DFT results

| formula | case | functional | remark | O 1s binding energy shift without final-state effects, relative to the O average in the defect-free film [eV] | initial-state ΔBE(O 1s) vs. the same atom without the defect [eV] |
|---|---|---|---|---|---|
| amorphous-phase InGaZnO₄ | O atom (bonded to 1 In, 1 Ga and 1 Zn; to 2 In, 1 Ga and 1 Zn without the defect; 2.61 Å from the defect) at an O vacancy (charge 0; the missing O was bonded to 1 In, 1 Ga and 1 Zn; nearest metals In at 1.6 Å, Ga at 1.6 Å, Zn at 2.7 Å, Zn at 3.1 Å and Ga at 3.4 Å) | DFT (r2SCAN) | not checked against measurements; a learned potential made the glass; with the core hole its sign may differ | -0.52 | -0.58 |